Simulation summary

According to r²SCAN with half a core hole, an O atom (neighbours Ga at 1.82 Å (which has 4 O), Ga at 1.85 Å (4 O), In at 2.15 Å (5 O); 3.75 Å from the defect) at an O vacancy (charge +2; the missing O was bonded to 1 In, 1 Ga and 2 Zn; nearest metals Zn at 1.9 Å, Ga at 2.2 Å, In at 2.6 Å, Zn at 2.7 Å and Zn at 3.0 Å) in low-density amorphous InGaZnO₄ (4.75 g/cm³) (broadened by 1 eV, energy scale aligned to the experimental peak of ZnO) (remark: such values missed their lab check; a learned potential made the glass; includes a lasting rearrangement of the glass) has an onset energy of the oxygen K-edge NEXAFS spectrum at the 0.25 Mb level of 532.28 eV, a centroid energy of the O K-edge absorption spectrum between 528 and 548 eV of 539.35 eV, an energy of the 1st of 4 peaks in the oxygen K-edge X-ray absorption spectrum of 537.6 eV, an absorption peak position E_peak at the O K edge (peak 2 of 4) of 539.4 eV, an energy position of peak 3 of 4 in the O K-edge absorption spectrum of 542.5 eV and an O K-edge NEXAFS peak position (4th of 4) of 547.0 eV.

According to LAK with a full core hole on r²SCAN geometries, an O atom (neighbours Zn at 1.99 Å (which has 4 O), Zn at 2.01 Å (4 O), Zn at 2.05 Å (4 O), In at 2.17 Å (5 O); 2.59 Å from the defect) at an O vacancy (charge +2; the missing O was bonded to 1 In and 3 Zn; nearest metals Zn at 1.9 Å, Zn at 2.3 Å, In at 2.3 Å, Zn at 2.6 Å and Zn at 2.9 Å) in amorphous In-Zn oxide (In:Zn = 1:2) (1 eV broadening, energy scale calibrated to ZnO's measured peak) (remark: such values missed their lab check; a learned potential made the glass) has an onset energy of the oxygen K-edge NEXAFS spectrum at the 0.25 Mb level of 532.00 eV, a centroid energy of the O K-edge absorption spectrum between 528 and 548 eV of 538.10 eV, an energy of the 1st of 2 peaks in the oxygen K-edge X-ray absorption spectrum of 534.9 eV and an absorption peak position E_peak at the O K edge (peak 2 of 2) of 545.5 eV.

At the r²SCAN with half a core hole level, an O atom (neighbours Ga at 1.84 Å (which has 4 O), Ga at 1.86 Å (4 O), Zn at 1.95 Å (4 O)) in amorphous gallium-zinc oxide (1:1 Ga:Zn) (defect-free melt-quenched model 8, after rearrangement to a lower-energy configuration, 1 eV broadening, energies calibrated against the measured peak of ZnO) (remark: such values missed their lab check; a learned potential made the glass) shows an onset energy of the oxygen K-edge NEXAFS spectrum at the 0.25 Mb level of 532.72 eV, a centroid energy of the O K-edge absorption spectrum between 528 and 548 eV of 539.14 eV, an energy of the 1st of 3 peaks in the oxygen K-edge X-ray absorption spectrum of 535.5 eV, an absorption peak position E_peak at the O K edge (peak 2 of 3) of 537.7 eV and an energy position of peak 3 of 3 in the O K-edge absorption spectrum of 546.8 eV.

At the LAK with a full core hole on r²SCAN geometries level, an O atom (neighbours Ga at 1.83 Å (which has 4 O), Zn at 1.94 Å (4 O), Zn at 1.98 Å (5 O)) in amorphous gallium-zinc oxide (1:5 Ga:Zn) (melt-quench model no. 5, without defects, 1 eV smearing, energy calibration from the experimental ZnO peak position) (remark: such values missed their lab check; a learned potential made the glass) shows an onset energy of the oxygen K-edge NEXAFS spectrum at the 0.25 Mb level of 532.13 eV, a centroid energy of the O K-edge absorption spectrum between 528 and 548 eV of 538.52 eV, an energy of the 1st of 3 peaks in the oxygen K-edge X-ray absorption spectrum of 535.7 eV, an absorption peak position E_peak at the O K edge (peak 2 of 3) of 544.1 eV and an energy position of peak 3 of 3 in the O K-edge absorption spectrum of 546.7 eV.

At the r²SCAN with a full core hole level, an O atom (neighbours Zn at 2.05 Å (which has 4 O), In at 2.05 Å (5 O), Zn at 2.07 Å (4 O), In at 2.28 Å (5 O); 2.5 Å from the defect) at an O vacancy (charge +2; the missing O was bonded to 1 In and 3 Zn; nearest metals Zn at 2.0 Å, Zn at 2.0 Å, Zn at 2.3 Å, In at 2.7 Å and In at 3.3 Å) in amorphous In-Zn oxide (In:Zn = 2:1) (1 eV broadening, energy scale calibrated to ZnO's measured peak) (remark: such values missed their lab check; a learned potential made the glass) shows an onset energy of the oxygen K-edge NEXAFS spectrum at the 0.25 Mb level of 531.19 eV, a centroid energy of the O K-edge absorption spectrum between 528 and 548 eV of 538.20 eV, an energy of the 1st of 3 peaks in the oxygen K-edge X-ray absorption spectrum of 534.1 eV, an absorption peak position E_peak at the O K edge (peak 2 of 3) of 535.8 eV and an energy position of peak 3 of 3 in the O K-edge absorption spectrum of 544.3 eV.

According to r²SCAN with a full core hole, an O atom (neighbours Ga at 1.80 Å (which has 4 O), In at 2.14 Å (6 O), In at 2.14 Å (6 O)) in non-crystalline In–Ga–Zn oxide with [In]:[Ga]:[Zn] = 2:3:1 (melt-quench model no. 6, without defects, 1 eV smearing, energy calibration from the experimental ZnO peak position) (remark: such values missed their lab check; a learned potential made the glass) has an onset energy of the oxygen K-edge NEXAFS spectrum at the 0.25 Mb level of 532.24 eV, a centroid energy of the O K-edge absorption spectrum between 528 and 548 eV of 538.25 eV, an energy of the 1st of 2 peaks in the oxygen K-edge X-ray absorption spectrum of 534.3 eV and an absorption peak position E_peak at the O K edge (peak 2 of 2) of 537.1 eV.

At the r²SCAN with half a core hole level, an O atom (neighbours Ga at 1.92 Å (which has 4 O), Ga at 2.02 Å (4 O), Zn at 2.04 Å (4 O), Zn at 2.14 Å (4 O)) in non-crystalline In–Ga–Zn oxide with [In]:[Ga]:[Zn] = 1:3:2 (melt-quench model no. 8, without defects, 1 eV smearing, energy calibration from the experimental ZnO peak position) (remark: such values missed their lab check; a learned potential made the glass) shows an onset energy of the oxygen K-edge NEXAFS spectrum at the 0.25 Mb level of 532.89 eV, a centroid energy of the O K-edge absorption spectrum between 528 and 548 eV of 538.61 eV, an energy of the 1st of 2 peaks in the oxygen K-edge X-ray absorption spectrum of 535.1 eV and an absorption peak position E_peak at the O K edge (peak 2 of 2) of 544.2 eV.

According to LAK with a full core hole on r²SCAN geometries, the O atom (of those within 4 Å) whose 1s level changes most at an O vacancy (charge 0) in amorphous Ga-Zn oxide (Ga:Zn = 1:2) (remark: such values missed their lab check; a learned potential made the glass; some sites include a lasting rearrangement of the glass) has a mean E_onset at the O K edge (5 sites bonded to 1 Ga + 3 Zn, threshold 0.25 Mb, broadening 1 eV, calibrated to expt. ZnO peak) of 531.80 eV, a 8-site average of the K-shell photoabsorption threshold Eth of O in 4-fold Zn coordination (0.25 Mb crossing, 1 eV smearing, calibrated to the experimental ZnO peak position) of 531.75 eV, a 28-site mean of the normalised first moment M1/M0 of the O K-edge XAS (528–548 eV integration window, 1 eV broadening, calibrated against the measured ZnO peak) of 538.61 eV, a center of gravity of the O K-edge absorption spectrum between 528 and 548 eV (broadened by 1 eV, calibrated against the measured peak of ZnO, lowest of 28 sites) of 538.21 eV, a normalized first moment of the O K-edge XAS over 528–548 eV (1 eV broadening, energy axis aligned to the experimental ZnO peak, highest of 28 sites) of 539.05 eV and a site-to-site scatter of the normalized first moment of the O K-edge absorption spectrum (1σ, 28 sites) of 0.19 eV.